compound; space group; method; bulk modulus [GPa]
monoclinic potassium hexabromotellurate; -; r2SCAN+rVV10; 15
Zr4NbTe4; I4/m; r2SCAN; 69
YCl4; C2/m; r2SCAN+rVV10; 9
AgCu2Zr; Fm-3m; r2SCAN; 137